Simulation summary

At the hybrid DFT (HSE06) level, Ga on Si's site in 3C-SiC [F-43m] (3C polytype, charge 0, spin 1/2, about C3v symmetry, nucleus: Si with 4 C at 1.88 to 1.89 Å, 3.47 Å from the atom with the most spin, mean of 3 alike) (remark: the isotropic part lacks core polarization) shows an isotropic ²⁹Si hyperfine coupling a of 6.43 MHz and an axial ²⁹Si hyperfine coupling b (A∥ = a + 2b) of -0.15 MHz.
According to hybrid DFT (HSE06), Ge on Si's site next to Se on Si's site in diamond cubic Si [Fd-3m] (charge +1, spin 1/2, about C3v symmetry, nucleus: Si with 3 Si at 2.34 to 2.35 Å and 1 Se at 2.51 Å, 4.21 Å from the atom with the most spin, mean of 3 alike) (remark: probably depends on the cell's size; the isotropic part lacks core polarization) has an isotropic ²⁹Si hyperfine coupling a of -17.8 MHz and an axial ²⁹Si hyperfine coupling b (A∥ = a + 2b) of -11.1 MHz.
At the DD-PBE0 on HSE06 geometries level, a complex of a H interstitial defect and a Si-on-Hf antisite defect in hafnon (hafnium(IV) silicate) (charge +2, spin 1/2, about C1 symmetry, nucleus: Si with 4 O at 1.58 to 1.67 Å, 1.67 Å from the atom with the most spin) (remark: the isotropic part lacks core polarization) shows an isotropic ²⁹Si hyperfine coupling a of 27.3 MHz and an axial ²⁹Si hyperfine coupling b (A∥ = a + 2b) of -0.78 MHz.
At the hybrid DFT (HSE06) level, a complex of a Hf dopant on a Si site and a B dopant on a Si site in β-trisilicon tetranitride [P6<sub>3</sub>/m, #176] (charge 0, spin 1/2, about Cs symmetry, nucleus: Si with 4 N at 1.69 to 1.76 Å, 1.76 Å from the atom with the most spin) (remark: the isotropic part lacks core polarization) shows an isotropic ²⁹Si hyperfine coupling a of 23.8 MHz and an axial ²⁹Si hyperfine coupling b (A∥ = a + 2b) of 0.40 MHz.